1. La6FeCoC8 (P-1): r²SCAN density of states within about 0.4 eV of the Fermi level 0.412 states/eV per atom
2. Ga3B5N6As2 (Pmm2), on the lattice of Al3B5N6As2: r2SCAN+D3(BJ) density of states within about 0.4 eV of the Fermi level 0.195 states/eV per atom